CdMgO<sub>6</sub>Zn<sub>4</sub> (Cm) by PBE → average electron effective mass 0.16 mₑ
GeO<sub>3</sub>Sn (C2/m), (001)-plane biaxial strain: +1.5%, cell clamped out of plane by vdW-DF-cx → average electron effective mass 0.48 mₑ
Ba<sub>3</sub>O<sub>9</sub>Sn<sub>2</sub>Zr (P-3m1) by PBE → average electron effective mass 0.32 mₑ
AsCa<sub>3</sub>O<sub>8</sub>P (R3m) by PBE → average electron effective mass 0.51 mₑ
Ge<sub>2</sub>HfO<sub>8</sub>Sn (Cmm2) by LDA → average electron effective mass 0.27 mₑ
GaAl2P3 (P3m1), on the lattice of GaAl2As3 by GLLB-SC → average electron effective mass 0.14 mₑ
h-BN (P6<sub>3</sub>/mmc), biaxially strained by -1% in the (0001) plane by optB88-vdW → average electron effective mass 0.52 mₑ
MgCd2ZnS4 (P3m1), +0.8% uniaxial strain along [11-20] by LDA → average electron effective mass 0.15 mₑ
t-BaF<sub>4</sub>Sn, biaxially strained by -2.4% in the (001) plane by PBE+D3(BJ) → average electron effective mass 0.65 mₑ
K2NiF4-type O<sub>4</sub>SnSr<sub>2</sub> (I4/mmm), biaxially strained by -1.2% in the (100) plane by PBE → average electron effective mass 0.35 mₑ
O<sub>2</sub>Si (I4/mmm) by r²SCAN → average electron effective mass 0.61 mₑ; vs expt.: O2Si (amorphous): electron mass 0.5 m_e (film, tunnelling effective mass, thermally grown thin oxide, Fowler-Nordheim tunnelling)
CO<sub>4</sub>Si (I4<sub>1</sub>md) by PBEsol+D3 → average electron effective mass 0.51 mₑ
GeO<sub>8</sub>TiZr<sub>2</sub> (Cm), biaxially strained by -1.2% in the (010) plane by r²SCAN (remark: doubtful) → average electron effective mass 5.82 mₑ
Al<sub>2</sub>AsP (P3m1) by r²SCAN → average electron effective mass 0.36 mₑ
MoO<sub>4</sub>W (P-6m2) by LDA → average electron effective mass 0.65 mₑ
Al<sub>3</sub>As<sub>2</sub>Ga<sub>2</sub>P<sub>3</sub> (R3m) by PBEsol+D3 → average electron effective mass 0.35 mₑ